First-principles data

Calculations on Pd2Te3 (R-3m) with rev-vdW-DF2 yield a ρ of 8.29 g cm⁻³, a formation energy ΔEcp relative to the most competing phases of 15 meV per atom and a Fermi-level density of states of 0.39 per eV per atom.
With r²SCAN, we obtain for Pr3In2Sn3 (Cmcm) a ρ of 7.42 g cm⁻³, a formation energy ΔEcp relative to the most competing phases of -27 meV per atom and a Fermi-level density of states of 0.30 per eV per atom.
With r²SCAN+U, we obtain for VO(SeO3) (vanadyl selenite) (P21/c) a ρ of 4.16 g cm⁻³ and a formation energy ΔEcp relative to the most competing phases of 8 meV per atom.
Calculations on AgAl3As2Te2 (Fmm2) with r²SCAN yield a ρ of 4.65 g cm⁻³, a formation energy ΔEcp relative to the most competing phases of 88 meV per atom and a cohesion energy of 3.43 eV atom⁻¹.
With revTPSS, we obtain for L10 platinum manganese a ρ of 14.69 g cm⁻³ and a Fermi-level density of states of 0.11 per eV per atom.
With r²SCAN+U, we obtain for NiAl2O4 (nickel aluminate) (Imma) a ρ of 4.43 g cm⁻³ and a formation energy ΔEcp relative to the most competing phases of 61 meV per atom. Experiment gives NiAl2O4 (spinel, Fd-3m) a density of 4.5 g/cm³ (X-ray density).
With r²SCAN, we obtain for L12 VRh3 a ρ of 11.11 g cm⁻³, a formation energy ΔEcp relative to the most competing phases of 9 meV per atom, a cohesion energy of 5.66 eV atom⁻¹ and a Fermi-level density of states of 0.52 per eV per atom.
Calculations on Y4Te7 (C2/m) with r²SCAN+rVV10 yield a ρ of 5.60 g cm⁻³, a formation energy ΔEcp relative to the most competing phases of 50 meV per atom and a cohesion energy of 4.66 eV atom⁻¹.